First-principles data

reaction Mo(acac)3(g) + 9 O2(g) → Mo(s) + 9 CO2(g) + 6 CO(g) + 21/2 H2(g), acac: acetylacetonate; optB88-vdW//rev-vdW-DF2 (remark: this method missed its lab check, putting depositions too far uphill); electronic reaction energy ΔEr: -25.14 eV; Gibbs free energy change at 200 °C for gaseous reactants and products each at 1 bar: -37.11 eV; Gibbs free energy change at 300 °C for gaseous reactants and products each at 1 bar: -39.14 eV; Gibbs free energy change at 400 °C for gaseous reactants and products each at 1 bar: -41.19 eV
Ti(HF)(NH)F3* → Ti(NH)F3* + HF* on N/Ti-terminated TiN(100); rev-vdW-DF2 (remark: this method missed its lab check; freeing the products takes more than this barrier; a reactant or product has no intact minimum); forward activation barrier from the adsorbed reactant: 0.25 eV
reaction CO* → C* + O* on Ir(111) precovered with 3.9 CH per nm², supercell area of 1.03 nm²; RPBE//rev-vdW-DF2 (remark: not checked against measurements); reaction energy at infinite separation of the adsorbed species: 2.04 eV
AlN (aluminium nitride) in P63mc, primary N recoil, wurtzite, PKA bonded to 4 Al, 192-atom supercell at 0 K, recoil direction [0.45 -1 0.55 0.56], 32° from the direction to a bonded neighbor, impact parameter 1.0 Å with the Al atom 1.6 Å ahead, single trajectory at a PKA energy of 22.6 eV; r2SCAN molecular dynamics; elapsed time t at peak PE: 55.5 fs; displacement of the primary knock-on atom from its lattice site at maximum potential energy: 3.60 Å; minimum Al–Al distance reached in the cell: 2.41 Å; d_min(Al–N) reached in the cell: 1.33 Å; minimum N–N distance reached in the cell: 1.25 Å
low-density amorphous InGaZnO4 (5.24 g/cm³), Zn atom (bonded to 4 O at 1.95 to 2.08 Å), defect-free, melt-quenched sample 7; HSE06 on r2SCAN geometries (remark: such values missed their lab check; a learned potential made the glass); ⁶⁷Zn quadrupolar coupling constant C_Q: 15.3 MHz
gas-phase dissociative electron attachment e⁻ + MgEt(OH) → MgEt + OH⁻; ωB97M-V//ωB97X-D3(BJ) (remark: not checked against measurements); thermochemical threshold at 0 K: 3.03 eV
rutile TiO2 with 1 Ga for Ti and 1 Cl for O in 8 formula units, lowest arrangement found, stress-free, space group Cm, the ideal rutile cell's axes a ≤ b; PBEsol (remark: the same calculation in PBEsol on the r2SCAN+rVV10 structure missed its lab check); ε∞,aa: 6.21; clamped-ion permittivity along the b axis: 6.21; c-axis electronic dielectric constant: 7.38
bare C54-TiSi2(001), reaction Ru(cymene)(chd) → Ru(cymene)* + chd* (with further changes of bonds; Ru(cymene)(chd) = (1,3-cyclohexadiene)(p-cymene)ruthenium), 1.57 nm² cell; rev-vdW-DF2//r2SCAN+rVV10 (remark: r2SCAN+rVV10 missed its lab check on barriers; a higher saddle may lie on the way; the adsorbed molecule has a nearly broken bond; the slab has a lower form); barrier height measured from the adsorbed state: 0.73 eV
gaseous AlMe(NHtBu), name: (tert-butylamido)(methyl)aluminium; ωB97M-V//ωB97X-D3(BJ); weight of Al-centered 3p orbitals in the vertical-ionization hole orbital: 36 %; weight of Al-centered 3s orbitals in the vertical-ionization hole orbital: 34 %; weight of C-centered 2p orbitals in the vertical-ionization hole orbital: 11 %; weight of H-centered 1s orbitals in the vertical-ionization hole orbital: 5 %; proportion of the orbital vacated on vertical ionisation lying outside the occupied shells of the free atoms: 7 %; rms radius of the hole orbital for vertical ionization: 1.8 Å
beta-trisilicon tetranitride in P63/m, O replacing N, N site type: 3 × Si at mean 1.73 Å, spin polarization 0 μB at q = +1 and 1 μB at q = 0; HISS (remark: one charge is never the lowest (negative U); one vibration describes it poorly; from an extrapolated curve; such values missed their lab check); Huang–Rhys S of the final charge state 0 after a vertical transition at the geometry of charge state +1: 73
an isolated pair of neutral Ne and Ba atoms, lowest electronic state found, head-on collision, by centre-of-mass energy; scalar-relativistic MP2 (remark: not checked against measurements); distance of closest approach at 1 eV: 2.251 Å; distance of closest approach at 3 eV: 1.941 Å; distance of closest approach at 10 eV: 1.610 Å; distance of closest approach at 30 eV: 1.294 Å; distance of closest approach at 100 eV: 0.985 Å; distance of closest approach at 300 eV: 0.752 Å
orthorhombic antipolar HfO2 (space group No. 61, Pbca) containing titanium on 6.25% of its cation sites, polar-phase (111) in-plane lattice, ε∥ = +1%, this phase in its lowest-energy epitaxial orientation, single quasirandom Hf30Ti2O64 supercell; r2SCAN+rVV10 (remark: not checked against measurements); ΔE vs. polar Pca21 film: -9.2 meV per formula unit
Ti_ads on free-standing monolayer penta-PdSe2; rev-vdW-DF2; charge state with the lowest formation energy at midgap EF: 0.00 e
pyrite-type silicon diphosphide, after r2SCAN structural relaxation; LAK; average Fermi velocity: 4.79 ×10⁵ m/s
bulk HfF4 in C2/c, etch reaction HfF4(s) + CH3SH(g) → HfF3(SCH3)(g) + HF(g); r2SCAN+rVV10; ΔE_overall per atom removed: 3.65 eV
wurtzite AlN with Sc on 25% of the cation sites, (0001) film at -1% biaxial strain, one quasi-random Al36Sc12N48 cell; r2SCAN (remark: not checked against measurements); a-axis lattice constant: 3.191 Å; cell parameter c: 5.059 Å
amorphous 5:1:6 indium-gallium-zinc oxide, O atom (bonded to 2 In and 2 Zn; to 1 In and 2 Zn without the defect; 3.79 Å from the defect) at an O vacancy holding one H (charge +1; as H on metal; the missing O was bonded to 2 In and 2 Zn; nearest metals Zn at 2.0 Å, In at 2.3 Å, Zn at 2.4 Å, In at 2.5 Å and Zn at 2.9 Å); HSE06 on r2SCAN geometries (remark: such values missed their lab check; a learned potential made the glass); ¹⁷O NMR quadrupolar coupling parameter C_Q: 3.32 MHz
B2 NiAl in Pm-3m, Ge on Al's site; r2SCAN (remark: not checked against measurements); triply degenerate eigenvalue of the elastic dipole tensor (> 0 for dilatation of the crystal): 0.6 eV
Si–F bond breaking by NH3-assisted water attack on the Si(OSiH3)3–F cluster model of fluorinated SiO2 in aqueous media, 3 extra explicit H2O, [etchant] = 1 M, associative pathway; ωB97M-V/SMD//B3LYP-D4 (remark: this method missed its lab check); ΔG‡ component at 25 °C from the electronic energy in vacuum: -48.9 kJ/mol; solvation contribution to the Gibbs free energy of activation (implicit solvent, 25 °C): 21.2 kJ/mol; ΔZPE term of the free-energy barrier ΔG‡ at 25 °C: 12.0 kJ/mol; thermal enthalpy contribution to the Gibbs free energy of activation at 25 °C: -3.5 kJ/mol; entropic component of the activation free energy (−TΔS, 25 °C): 67.0 kJ/mol
otherwise H-covered Si(111), gain peak (mostly the Si-H stretch of SiH bonded to three Si) in the infrared difference spectrum (after less before, reacting groups only, field normal to the surface, 20 cm-1 line width) of the step SiH4(g) → SiH3* + H* (at two neighbouring top atoms (bare Si and bare Si)), 1.2 nm² cell; r2SCAN+rVV10 (remark: not checked against measurements; this method's intensities are noisy on Si and Ge, and weak ones by twofold or more; the product may have lower forms); increase in IIR per cell, reported as one line of the same peak amplitude: 10 km/mol
Sn interstitial inside the layer of free-standing monolayer 1T-SnS2; r2SCAN+rVV10; charge state with the lowest formation energy at midgap EF: 1 e
gaseous Sn(dmamp)2, dmamp: 1-dimethylamino-2-methyl-2-propoxo; PBE0-D3(BJ); shortest Sn-O bond length (center to ligand): 2.042 Å; longest Sn–O distance from central atom to ligand: 2.060 Å; shortest Sn-N bond length (center to ligand): 2.457 Å; longest Sn–N distance from central atom to ligand: 2.575 Å; IAO partial charge of the central Sn atom: 0.78 e; net Bader charge on the Sn center: 1.29 e
Al_Hf defect in a W(110)/monoclinic HfO2(010)/W(110) capacitor (O excess of 5.6 nm⁻²), in m-HfO2, 10.6 Å from the outermost atomic plane of the electrode at interface 2, coordinated by 7 O, 9.4×10¹³ cm⁻²; HSE06 (remark: one site in one model; includes a wider rearrangement of the stack; a hybrid's energy for a metal is a doubtful reference; not checked against measurements); ΔHf at the electrode Fermi level vs. fcc Al and hcp Hf: 2.51 eV
self-standing TiO2(100) film of 6 cationic layers derived from the bulk brookite structure, indexed in a 9.2 × 5.4 × 5.1 Å basis, double-sided HF adsorption, 3 per side per 28 Å² cell; HSE06 on r2SCAN+rVV10 geometries (remark: not checked against measurements); surface energy γ (mean of both faces, relative to the crystal and free HF at 0 K): -1.03 J m-2; total-energy change on adsorption per HF added to the pristine slab (negative if stabilizing): -1.169 eV